Computed values

compound & system & functional & remark & result \\
\hline
pristine Si(001)(2×1) & gain peak (mostly the antisymmetric Ge-H stretch of GeH3 bonded to Si) in the infrared difference spectrum (after less before, reacting groups only, field normal to the surface, 20 cm-1 line width) of the step GeH4(g) → GeH3* + H* (at the two atoms of one dimer (bare Si and bare Si)), supercell cross-section 2.4 nm² & r2SCAN+rVV10 & the product may have lower forms & wave number (harmonic) 2153 1/cm \\
hydroxylated α-cristobalite SiO2(101) (single silanols, 4.9 OH/nm²) & band of the O-H stretch of hydrogen-bonded OH bonded to Si (one mode per cell) at the reacting site after the step O-H* + InMe3 → O-InMe2* + CH4, supercell cross-section 1.6 nm² & r2SCAN+rVV10 & such values missed their lab check in r2SCAN+rVV10; the product may have lower forms & wave number (harmonic) 3516 1/cm; harmonic frequency of the deuterated isotopologue (D replacing H) 2564 1/cm \\
β-Si3N4(0001) covered with NH2 (6.0 nm⁻²) and NH (6.0 nm⁻²) & band of the bend of NH bonded to two Si (the lower in wavenumber of 2 such; one mode per cell) at the reacting site after the step N-H* + SiH2I2 → N-SiH2I* + HI, supercell cross-section 1.5 nm² & rev-vdW-DF2 & such values missed their lab check in r2SCAN+rVV10; the product may have lower forms & wave number (harmonic) 918 1/cm \\